[GGA-PBEsol] Be3MnAu3Cd (R3): calculated band-gap energy = 0.0 eV